First-principles data

Sn3Ge4SeTe6 (space group Cm, no. 8), biaxial ε∥ = -3%, (001) plane; r²SCAN; energy relative to the unstrained cell: 7.663 meV/atom; mean in-plane stress, positive in tension: -1.022 GPa
NbCrN (space group P4/nmm); rev-vdW-DF2; density of states within about 0.2 eV of the Fermi level: 0.398 states/eV per atom
tetragonal BaTiO3, biaxial ε∥ = +0.8%, (110) plane; r²SCAN; calculated smallest direct gap: 2.624 eV [experimental value: unstrained BaTiO3 (P4mm): smallest direct gap 3.05 eV (298 K, optical absorption)]
ZnGaS2Cl (space group P2/m, no. 10), at a pressure of 3 GPa; PBE; longest distance from Cl to its first shell of neighbours: 2.625 Å; change in volume: -6.705 %
Sc2YN3 (space group Immm, no. 71); PET-OMat-S (machine-learned potential); volume: 13 Å³/atom
HfCrCSi (space group R3m), at 6 GPa; PBE; volume: 13 Å³/atom
ordered Ga0.5In1.5O3 (space group R3, no. 146); HSE06@PBE; calculated band gap: 2.9 eV
PbSi2S (space group Cm, no. 8), at a pressure of 1.5 GPa; rev-vdW-DF2; volume: 22 Å³/atom